Computed values

According to optB88-vdW//rev-vdW-DF2, Al(Me-amd)(C2H5)2 adsorbed on Al-terminated Ni2Al3(10-11) (Me-amd: N,N'-dimethylacetamidinate) (remark: the same calculation in rev-vdW-DF2 missed its lab check on binding energies) has a ΔG_ads (harmonic approximation, 200 °C, 10 Pa) of -0.67 eV, a ΔG_ads (harmonic approximation, 300 °C, 10 Pa) of -0.30 eV and a ΔG_ads (harmonic approximation, 400 °C, 10 Pa) of 0.06 eV. At the r²SCAN+rVV10//rev-vdW-DF2 level, CF2C(OH)CHC(CF3)OH adsorbed on the Al/Cu-terminated (001) surface of η2-CuAl, indexed with b < c < a (remark: the same calculation in rev-vdW-DF2 missed its lab check on binding energies) shows a ΔG_ads (harmonic approximation, 200 °C, 10 Pa) of -1.02 eV, a ΔG_ads (harmonic approximation, 300 °C, 10 Pa) of -0.70 eV and a ΔG_ads (harmonic approximation, 400 °C, 10 Pa) of -0.37 eV. According to r²SCAN+rVV10//rev-vdW-DF2, CH3CH2CH2CH3 adsorbed on RuAl(110) exposing both Al and Ru atoms (remark: the same calculation in rev-vdW-DF2 missed its lab check on binding energies; the slab's lower magnetic state isn't used) has a ΔG_ads (harmonic approximation, 200 °C, 10 Pa) of 0.38 eV, a ΔG_ads (harmonic approximation, 300 °C, 10 Pa) of 0.61 eV and a ΔG_ads (harmonic approximation, 400 °C, 10 Pa) of 0.84 eV. At the r²SCAN+rVV10//rev-vdW-DF2 level, N2* on Al-terminated NiAl(100) (remark: the same calculation in rev-vdW-DF2 missed its lab check on binding energies) shows a ΔG_ads (harmonic approximation, 200 °C, 10 Pa) of 0.11 eV, a ΔG_ads (harmonic approximation, 300 °C, 10 Pa) of 0.36 eV and a ΔG_ads (harmonic approximation, 400 °C, 10 Pa) of 0.61 eV. At the optB88-vdW//rev-vdW-DF2 level, H2 adsorbed on Al-terminated D023-ZrAl3(110) (remark: the same calculation in rev-vdW-DF2 missed its lab check on binding energies) shows a ΔG_ads (harmonic approximation, 200 °C, 10 Pa) of 0.62 eV, a ΔG_ads (harmonic approximation, 300 °C, 10 Pa) of 0.75 eV and a ΔG_ads (harmonic approximation, 400 °C, 10 Pa) of 0.88 eV. At the optB88-vdW//rev-vdW-DF2 level, POF3/Pt(111) (remark: the same calculation in rev-vdW-DF2 missed its lab check on binding energies) shows a ΔG_ads (harmonic approximation, 200 °C, 10 Pa) of 0.75 eV, a ΔG_ads (harmonic approximation, 300 °C, 10 Pa) of 0.97 eV and a ΔG_ads (harmonic approximation, 400 °C, 10 Pa) of 1.19 eV. According to RPBE//rev-vdW-DF2, CF3C(O)CCOH/Rh(100) (remark: the same calculation in rev-vdW-DF2 missed its lab check on binding energies) has a ΔG_ads (harmonic approximation, 200 °C, 10 Pa) of -1.27 eV, a ΔG_ads (harmonic approximation, 300 °C, 10 Pa) of -0.95 eV and a ΔG_ads (harmonic approximation, 400 °C, 10 Pa) of -0.63 eV. According to rev-vdW-DF2, the cyclic adsorbate C(CH3)(SiH3)CHCHCHCH on the Si termination of HfSi(210) (lattice constants a > c > b) (remark: this method missed its lab check on binding energies) has a ΔG_ads (harmonic approximation, 200 °C, 10 Pa) of -0.58 eV, a ΔG_ads (harmonic approximation, 300 °C, 10 Pa) of -0.28 eV and a ΔG_ads (harmonic approximation, 400 °C, 10 Pa) of 0.01 eV. At the optB88-vdW//rev-vdW-DF2 level, cyclo[CH2CH2CH2CH2CH2] adsorbed on Ir(100) (remark: the same calculation in rev-vdW-DF2 missed its lab check on binding energies) shows a ΔG_ads (harmonic approximation, 200 °C, 10 Pa) of 0.38 eV, a ΔG_ads (harmonic approximation, 300 °C, 10 Pa) of 0.62 eV and a ΔG_ads (harmonic approximation, 400 °C, 10 Pa) of 0.87 eV. According to optB88-vdW//rev-vdW-DF2, Co(tmeda)Cl2 adsorbed on Si-terminated CoSi2(111) (tmeda: tetramethylethylenediamine) (remark: the same calculation in rev-vdW-DF2 missed its lab check on binding energies; some starts fell apart, so it may be short-lived) has a ΔG_ads (harmonic approximation, 200 °C, 10 Pa) of -0.82 eV, a ΔG_ads (harmonic approximation, 300 °C, 10 Pa) of -0.51 eV and a ΔG_ads (harmonic approximation, 400 °C, 10 Pa) of -0.21 eV. At the rev-vdW-DF2 level, SiCl3CH3 adsorbed on Co(0001) (remark: this method missed its lab check on binding energies) shows a ΔG_ads (harmonic approximation, 200 °C, 10 Pa) of 0.72 eV, a ΔG_ads (harmonic approximation, 300 °C, 10 Pa) of 0.96 eV and a ΔG_ads (harmonic approximation, 400 °C, 10 Pa) of 1.19 eV. At the rev-vdW-DF2 level, Mo(C6H6)2 adsorbed on the Si-terminated (10-11) surface of hexagonal MoSi2 (remark: this method missed its lab check on binding energies) shows a ΔG_ads (harmonic approximation, 200 °C, 10 Pa) of 0.08 eV. According to RPBE//rev-vdW-DF2, CH2CO adsorbed on Ni/Si-terminated NiSi(010) (axes b < a < c) (remark: the same calculation in rev-vdW-DF2 missed its lab check on binding energies) has a ΔG_ads (harmonic approximation, 200 °C, 10 Pa) of -0.23 eV, a ΔG_ads (harmonic approximation, 300 °C, 10 Pa) of 0.06 eV and a ΔG_ads (harmonic approximation, 400 °C, 10 Pa) of 0.34 eV. According to optB88-vdW//rev-vdW-DF2, HfF4 adsorbed on Hf/N-terminated HfN(100) (remark: the same calculation in rev-vdW-DF2 missed its lab check on binding energies) has a ΔG_ads (harmonic approximation, 200 °C, 10 Pa) of -2.13 eV, a ΔG_ads (harmonic approximation, 300 °C, 10 Pa) of -1.87 eV and a ΔG_ads (harmonic approximation, 400 °C, 10 Pa) of -1.60 eV. According to RPBE//rev-vdW-DF2, Mo(C6H6)2/Mo(321) (remark: the same calculation in rev-vdW-DF2 missed its lab check on binding energies; an adsorbate's ring lies on the surface, and has nearly left its metal) has a ΔG_ads (harmonic approximation, 200 °C, 10 Pa) of -1.48 eV, a ΔG_ads (harmonic approximation, 300 °C, 10 Pa) of -1.21 eV and a ΔG_ads (harmonic approximation, 400 °C, 10 Pa) of -0.95 eV. At the optB88-vdW//rev-vdW-DF2 level, CF2CCHC(CF2)OH adsorbed on Al/Cu-terminated θ-CuAl2(101) (remark: the same calculation in rev-vdW-DF2 missed its lab check on binding energies) shows a ΔG_ads (harmonic approximation, 200 °C, 10 Pa) of -0.92 eV, a ΔG_ads (harmonic approximation, 300 °C, 10 Pa) of -0.61 eV and a ΔG_ads (harmonic approximation, 400 °C, 10 Pa) of -0.30 eV. According to rev-vdW-DF2, BH2N(C(CH3)(NCH3))(CH3) adsorbed on the Cu(111) surface (remark: this method missed its lab check on binding energies; a lower, chelated state may have been missed) has a ΔG_ads (harmonic approximation, 200 °C, 10 Pa) of 0.27 eV. At the optB88-vdW//rev-vdW-DF2 level, SiCl3OCH3 adsorbed on Si-terminated ZrSi2(021) (axes c < a < b) (remark: the same calculation in rev-vdW-DF2 missed its lab check on binding energies; an adsorbed state has a lower form, perhaps behind a barrier) shows a ΔG_ads (harmonic approximation, 200 °C, 10 Pa) of 0.71 eV, a ΔG_ads (harmonic approximation, 300 °C, 10 Pa) of 0.97 eV and a ΔG_ads (harmonic approximation, 400 °C, 10 Pa) of 1.22 eV. According to RPBE//rev-vdW-DF2, SiH2F2 adsorbed on Si-terminated Mo5Si3(110) (remark: the same calculation in rev-vdW-DF2 missed its lab check on binding energies) has a ΔG_ads (harmonic approximation, 200 °C, 10 Pa) of 0.67 eV, a ΔG_ads (harmonic approximation, 300 °C, 10 Pa) of 0.92 eV and a ΔG_ads (harmonic approximation, 400 °C, 10 Pa) of 1.17 eV. According to r²SCAN+rVV10//rev-vdW-DF2, SiH3OCH(CH3)2* on TiSi2(131) (C54 phase, Si/Ti termination, cell with a < b < c) (remark: the same calculation in rev-vdW-DF2 missed its lab check on binding energies; some starts fell apart, so it may be short-lived) has a ΔG_ads (harmonic approximation, 200 °C, 10 Pa) of -0.64 eV, a ΔG_ads (harmonic approximation, 300 °C, 10 Pa) of -0.36 eV and a ΔG_ads (harmonic approximation, 400 °C, 10 Pa) of -0.08 eV.